DFT results

Calculations on initially unpassivated NiAl(110) with sulfur adsorbed to an areal density of 13.0 atoms/nm² (in-plane supercell area: 0.92 nm2) with r2SCAN+rVV10 (remark: a rebuilt layer, which a real surface needn't reach; from a provisional projection) yield a mean S-Ni ICOHP (added S bonded to 2 Al and 3 Ni, with at least one of those over 0.6 Å above it) of -1.85 eV, a mean S-Ni bond order ICOBI (added S bonded to 2 Al and 3 Ni, with at least one of those over 0.6 Å above it) of 0.24, a mean S-Al ICOHP (added S bonded to 2 Al and 3 Ni, with at least one of those over 0.6 Å above it) of -3.81 eV and a mean S-Al bond order ICOBI (added S bonded to 2 Al and 3 Ni, with at least one of those over 0.6 Å above it) of 0.50.